Calculated properties

TaRu₇ in P6̄m2, #187, at 300 K; r2SCAN (remark: metallic, and in good metals electrons carry most of the heat; the lattice part leaves out scattering by electrons, so may be too high); electronic part of the thermal conductivity at 300 K derived from the electrical resistivity via the W–F law: 31 W/m-K; lattice heat conductivity: 13 W/m-K; lattice thermal conductivity κl in the absence of isotopic disorder: 15 W/m-K; lattice thermal conductivity at a grain size of 100 nm: 9.2 W/m-K; phonon thermal diffusivity Dph: 4.6 mm²/s; ρc_v: 2.78 MJ/(m³ K); heat-capacity-weighted relative anharmonic linewidth (% of phonon frequency): 0.33
mitrofanovite Pt₃Te₄, at 300 K; r2SCAN+rVV10 (remark: metallic, and in good metals electrons carry most of the heat; the lattice part leaves out scattering by electrons, so may be too high); r²SCAN Wiedemann-Franz electronic thermal conductivity κel at 300 K: 39 W/m-K; lattice heat conductivity: 10 W/m-K; lattice thermal conductivity κl in the absence of isotopic disorder: 10 W/m-K; lattice thermal conductivity at a grain size of 100 nm: 6.1 W/m-K; phonon thermal diffusivity Dph: 6.0 mm²/s; ρc_v: 1.69 MJ/(m³ K); heat-capacity-weighted relative anharmonic linewidth (% of phonon frequency): 0.48